First-principles data

Formula & Space group & System & Theory & Remark & Result \\
\hline
In$_{5}$As$_{2}$Sb$_{3}$ & Cm, #8 & neutral As vacancy (VAs) (site 2 of 2), 30-atom supercell, referenced to the pure elements & GGA-PBE & doubtful & energy of formation 2.19 eV \\
aluminum arsenide (AlAs) & - & Zn incorporated on the Al sublattice (ZnAl), x_Zn = 6.25% & GGA-PBE & - & cell length a 5.734 Å; average nearest-neighbor distance at the 4-coordinate dopant site 2.476 Å; relative change in volume per atom -0.103 % \\